Calculated properties

Formula	Space group	System	Method	Density of states within about 0.2 eV of the Fermi level [states/eV per atom]
monoclinic ordered Zr₀.₅Ti₀.₅Te₂	C2/m, no. 12	at 2 GPa	rVV10	0.407
monoclinic In2 Lu1 S2 Te2	Cm, no. 8	-	HISS	0.250